First-principles data

Compound, Symmetry, System, Method, Result
TiNbO4, "Cmmm, No. 65", -, optB88-vdW+U, density of electronic states g(E) within roughly 0.2 eV on either side of the Fermi level 0.560 states/eV per atom
Sc2Tl, "P63/mmc, No. 194", -, GGA-PBE, density of electronic states g(E) within roughly 0.2 eV on either side of the Fermi level 1.449 states/eV per atom
Fe3Pt2Co3, P-4m2, +1% biaxial strain in the (001) plane, GGA-PBEsol, density of electronic states g(E) within roughly 0.2 eV on either side of the Fermi level 1.009 states/eV per atom; spin polarization P close to the Fermi level -59.74 %; largest on-site spin moment 2.720 μ_B
CuInO2, "P3m1, No. 156", +2% uniaxial deformation along [0001], GGA-PBEsol, "density of electronic states g(E) within roughly 0.2 eV on either side of the Fermi level 0.434 states/eV per atom; mean Fermi speed 1.925 10⁵ m/s; energy relative to the unstrained structure 0.989 meV/atom; uniaxial stress (+ tensile, − compressive) 1.525 GPa"